Compound, Space group, Case, Method, Remark, Isotropic ¹¹⁵In hyperfine coupling a [MHz], Axial ¹¹⁵In hyperfine coupling b (A∥ = a + 2b) [MHz]
InGaZnO4, P2/m, "Ag on Ga's site, Ga and Zn ordered in rows, charge -1, spin 1/2, about Cs symmetry, nucleus: In with 6 O at 2.16 to 2.23 Å, 3.68 Å from the atom with the most spin", DD-PBE0 on HSE06 geometries, the isotropic part lacks core polarization, -13.6, 0.70
bixbyite In₂O₃, Ia3̄, "Zn-on-In substitution, charge +1, spin 1, on the In site with 6 O at a mean 2.19 Å, about C2 symmetry, nucleus: In with 6 O at 2.14 to 2.21 Å, 2.16 Å from the atom with the most spin, mean of 2 alike", hybrid DFT (HSE06), "a lower, rearranged state exists; the isotropic part lacks core polarization", -67.4, -1.76